DFT results

With PET-OMAD-S (machine-learned potential), we obtain for InAlBP3 (space group #8) (remark: without LO-TO splitting) a highest optical phonon frequency at Γ of 685 cm⁻¹.